Simulation summary

monoclinic Mg6NbV2Pb3 in C2/m, no. 12; r²SCAN; mean distance from the V site to its 12 nearest neighbours: 3.077 Å
monoclinic W2V2Si3Ge in Pm, no. 6; r²SCAN; mean distance from the V site to its 12 nearest neighbours: 2.744 Å